{"formula": "HfSnS2Se2", "sg": "P-3m1", "xc": "PET-MAD-S 1.6+D3(BJ) (machine-learned potential)", "remark": "without LO-TO splitting", "highest-frequency Γ mode without LO–TO splitting [1/cm]": 359}